First-principles data

amorphous SiO2 of low density, one HCl molecule, at one cell's lowest site, centred 3.28 Å from the nearest atom of the undisturbed glass, closest contact H to O 2.03 Å, at rest | r2SCAN+rVV10 (remark: the glass is a bond-switching model) | highest harmonic vibrational wavenumber of the guest in the rigid glass: 2790 cm⁻¹ | 2nd highest harmonic vibrational wavenumber of the guest in the rigid glass: 390 cm⁻¹ | 3rd highest harmonic eigenfrequency of the guest with the glass immobilised: 320 cm⁻¹ | 4th highest guest harmonic frequency in the frozen-host approximation: 90 cm⁻¹ | 5th highest guest harmonic frequency in the frozen-host approximation: 70 cm⁻¹ | 6th highest guest harmonic frequency in the frozen-host approximation: 50 cm⁻¹
Si27C18O45H54 supercell representing low-k OSG (SiCOH) with 2 terminal methyls per 3 Si, one Kr atom, solute at rest in its lowest-energy site in one amorphous cell, centred 2.64 Å from the nearest atom of the solute-free host, minimum solute–host separation r(Kr–H) = 2.87 Å | r2SCAN+rVV10 (remark: the glass is a bond-switching model) | highest harmonic vibrational wavenumber of the guest in the rigid glass: 70 cm⁻¹ | 2nd highest harmonic vibrational wavenumber of the guest in the rigid glass: 60 cm⁻¹ | 3rd highest harmonic eigenfrequency of the guest with the glass immobilised: 40 cm⁻¹